formula & symmetry & case & theory & remark & γ$_{surf}$ [J/m^2] \\
\hline
(010)-oriented Na$_5$RbAs$_2$ surface & #71 & t$_{film}$ = 8.9 Å & HSE06 & - & 0.25 \\
(100)-oriented W$_5$NbTa$_2$ surface & #139 & t$_{film}$ = 9.0 Å & r2SCAN & - & 3.17 \\
Hf2TaAu & P4/mmm & (110) surface, 7.1 Å film & r2SCAN & - & 2.00 \\
(11$\bar{2}$0)-oriented InAg$_3$Au surface & #160 & t$_{film}$ = 5.9 Å & SevenNet-l3i5 (machine-learned potential) & - & 0.63 \\
(10$\bar{1}$0)-oriented AlTaTi surface & #194 & t$_{film}$ = 3.9 Å & HSE12 & doubtful: it includes the strain energy of another functional's geometry & 2.63 \\
(010)-oriented ZnCdO$_2$ surface & #33 & t$_{film}$ = 13.7 Å & r2SCAN+D3(BJ)-ATM & - & 1.16 \\
AuCu2In4 & C2/m & (100) surface, 3.6 Å film & HSE06 & doubtful: it includes the strain energy of another functional's geometry & 0.80 \\
(10$\bar{1}$0)-oriented AlIrTa surface & #189 & t$_{film}$ = 19.3 Å & r2SCAN & - & 2.73 \\
(001)-oriented ε-FeSi-type nickel monosilicide surface & - & t$_{film}$ = 6.7 Å & r2SCAN+rVV10 & doubtful: it includes the strain energy of another functional's geometry & 1.24 \\
(11$\bar{2}$0)-oriented TiNb$_3$C$_2$Ge$_2$ surface & #156 & t$_{film}$ = 7.9 Å & SevenNet-l3i5 (machine-learned potential) & - & 1.99 \\
(110)-oriented NbTi$_2$CN$_2$ surface & #107 & t$_{film}$ = 8.6 Å & WC & doubtful: it includes the strain energy of another functional's geometry & 1.74 \\
(100)-oriented Ba$_4$PBiO surface & #107 & t$_{film}$ = 12.8 Å & HISS+SOC & doubtful: it includes the strain energy of another functional's geometry & 0.55 \\
(100)-oriented NiLaGeN surface & #129 & t$_{film}$ = 5.7 Å & MACE-MPA-0 (machine-learned potential) & - & 1.16 \\
(100)-oriented ZnIrY surface & #63 & t$_{film}$ = 4.1 Å & PET-OMAD-S (machine-learned potential) & - & 1.48 \\
(010)-oriented PtMoHf$_2$Si$_2$ surface & #26 & t$_{film}$ = 15.4 Å & rev-vdW-DF2 & doubtful: it includes the strain energy of another functional's geometry & 2.52 \\
(010)-oriented Ag$_2$BaTe$_2$ surface & #62 & t$_{film}$ = 9.2 Å & PET-MAD-S 1.6 (machine-learned potential) & - & 0.46 \\